Computed values

LiScI4 [C2/m]
functional: PET-MAD-S 1.6+D3(BJ) (machine-learned potential)
cell volume per atom: 33.7 A^3/atom

ordered Cd$_{0.25}$Hg$_{0.25}$Zn$_{0.5}$S [I$\bar{4}$, No. 82], point defect Vac$_{\mathrm{Cd}}^{×}$, 32-atom supercell, elemental reference states
functional: PBEsol
defect formation energy: 3.64 eV

ScHfZr$_{2}$ [Pnma, No. 62], point defect Ti$_{\mathrm{Zr}}$ (site 2 of 2), 1-in-16 replacement
functional: HSE06
energy of substitution: 0.28 eV

Y$_{8}$Si$_{3}$Te$_{3}$Se [R$\bar{3}$m, No. 166], point defect Vac$_{\mathrm{Te}}^{×}$, 30-atom simulation cell
functional: PBEsol
average DOS within approximately ±0.4 eV of the Fermi level: 0.514 states/eV per atom

Pt$_{5}$Sn(100) slab [Cmmm, No. 65], 10.0 Å thick film
functional: TM
workfunction: 5.18 eV

Hf$_{5}$SnSb$_{2}$(101) slab [I4/mcm, No. 140], 5.0 Å thick film
functional: vdW-DF-C09
remark: doubtful: it includes the strain energy of another functional's geometry
E$_{surf}$: 1.51 J m⁻²

ordered CaPd$_{2}$Sn$_{0.5}$Ge$_{1.5}$ [C222, No. 21]
functional: PBEsol
average DOS within approximately ±0.4 eV of the Fermi level: 0.464 states/eV per atom

wurtzite InP [P63mc], Hg substituting for In, 1 in 24
functional: r2SCAN+SOC
remark: doubtful: it includes the strain energy of another functional's geometry
energy of substitution: 1.70 eV

W4Ni9 [R-3m], (10-11) surface, 11.8 Å film
functional: r2SCAN+rVV10
workfunction: 4.80 eV

InSnI$_{3}$(001) slab [C2/m, No. 12], 11.6 Å thick film
functional: LDA
electron affinity χ: 4.05 eV

molybdenum diphosphide(100) slab [Cmc2$_{1}$, No. 36], 9.4 Å thick film
functional: HSE06
remark: doubtful: it includes the strain energy of another functional's geometry
E$_{surf}$: 2.61 J m⁻²

ordered In$_{0.5}$Al$_{0.5}$As$_{0.5}$Sb$_{0.5}$(11$\bar{2}$0) slab [R3m, No. 160], 10.8 Å thick film
functional: PBEsol
E$_{surf}$: 0.49 J m⁻²